Crystal, Symmetry, Method, Result
Ta15W, Pm-3m, r²SCAN, DOS(E_F) 1.20 per eV per atom
Mg2RhAg2, Cmmm, r²SCAN, CIELAB lightness L* 84; a* value 2; b* coordinate in CIELAB colour space 6; C*_ab 7